Task: estimate the SOGGA11-X result for cubic RbNiF3 (Pm-3m).
Answer: calculated widest gap near the Fermi level 9.983 eV, calculated gap between filled and empty levels 9.983 eV and largest spin moment on one atom 1.805 μB